First-principles data

ZrTi3C2S2 (space group P3m1); PBEsol; average DOS within approximately ±0.4 eV of the Fermi level 0.280 states/eV per atom
Mg3Y3PtPd2 (space group P31m), Sn substituting for Mg, 1 in 9; r2SCAN; average DOS within approximately ±0.4 eV of the Fermi level 0.643 states/eV per atom
tetragonal Mg₂Au₉Ag (space group P4/mmm); HSEsol; average DOS within approximately ±0.4 eV of the Fermi level 0.239 states/eV per atom
cubic perovskite BaMoO₃; LDA; average DOS within approximately ±0.4 eV of the Fermi level 0.376 states/eV per atom